L12 FeNi3 (space group #221) by WC => density of states at the Fermi energy 0.756 states/eV per atom, spin polarisation near the Fermi level -60.48 %, maximum spin magnetic moment on a single atom 2.841 μ_B [experiment: ordered moment 2.99 μB (Cu3Au type, for Fe, ordered state)]
MgCoO2 (space group #47), -2% (100) biaxial strain by DFT-LDA => theoretical E_gap 0.00 eV
ScAl2N3 (space group #156) by DFT (PBEsol) (remark: without LO-TO splitting) => top zone-centre optical mode 765 cm⁻¹
LuYAl2O6 (space group #51), ordered Pmma structure with 67% unlike-atom pairs by r2SCAN meta-GGA => volume per atom 10.0 A^3/atom
YScTa2O8 (space group P2), -0.8% biaxial strain in the (001) plane by DFT (PBEsol) => volume per atom 11.9 A^3/atom
Ga4P3As (space group #115) by DFT (PBEsol) => theoretical lowest direct band-gap energy E_dir 1.291 eV
Li2CdSiSe4 (space group I-4) by DFT (PBE) => crystallographic density Dx 3.913 g/cc, mean nearest-neighbour distance 2.422 Å, lattice parameter a 5.965 Å, c lattice constant 11.22 Å, mean bond length between the Se site and its 4 nearest neighbours 2.540 Å
GeSi2O6 (space group #5), +1% (001) biaxial strain by PET-OMat-S (machine-learned potential) => volume per atom 13.9 A^3/atom
CdZnTeSe (space group R3m) by HSE06@PBE => theoretical lowest direct band-gap energy E_dir 1.543 eV
cubic Laves phase NbCr2, +1.2% (001) biaxial strain by DFT (PBEsol) => DOS near EF (about ±0.2 eV) 1.083 states/eV per atom, energy difference ΔE with respect to the unstrained lattice 2.991 meV/atom, ⟨σ∥⟩ (tension positive) 2.907 GPa
GaAl2N3 (space group #156), ordered P3m1 structure with 33% unlike-atom pairs by PET-OMat-S (machine-learned potential) => volume per atom 11.0 A^3/atom
Lu2Bi2AsCl (space group #156), P = 4 GPa by PBE+D3(BJ) => DOS near EF (about ±0.4 eV) 0.623 states/eV per atom